PW91 predicts that a (001) slab of elemental lead (Fm3̄m) (film thickness 12.3 Å) has a work function of 3.8 eV. Measurements on Pb (Fm-3m) find a work function of 4.2 eV.